Crystal	Symmetry	Case	Theory	Minimum Hf–N interatomic distance in charge state +1 [Å]	off-centre displacement of the Hf atom at charge +1 [Å]
ordered In$_{0.125}$Al$_{0.875}$N	Cm	Hf$_{\mathrm{In}}$ center, an ordered alloy	HSE06	2.02	0.04